Calculated properties

At the Ziman's formula (on r2SCAN's electron-phonon coupling, with PBEsol's spin-orbit correction) level, trigonal HfTaN in P3m1 (spin-orbit: if heavy) shows a relative increase in electron-phonon resistivity with temperature at 300 K in r²SCAN (spin-orbit correction included, if any) of 0.417 % per K.

At the Ziman's formula (on r2SCAN's electron-phonon coupling, with PBEsol's spin-orbit correction) level, Sr2PtGa in Amm2 (spin-orbit: if heavy) shows a relative increase in electron-phonon resistivity with temperature at 300 K in r²SCAN (spin-orbit correction included, if any) of 0.344 % per K.

At the Ziman's formula (on r2SCAN's electron-phonon coupling, with PBEsol's spin-orbit correction) level, trigonal Ti3Ta2C4 in P-3m1 (spin-orbit: if heavy) shows a relative increase in electron-phonon resistivity with temperature at 300 K in r²SCAN (spin-orbit correction included, if any) of 0.497 % per K.

According to Ziman's formula (on r2SCAN's electron-phonon coupling, with PBEsol's spin-orbit correction), Ta2W5 in R-3m has a relative increase in electron-phonon resistivity with temperature at 300 K in r²SCAN (spin-orbit correction included, if any) of 0.366 % per K.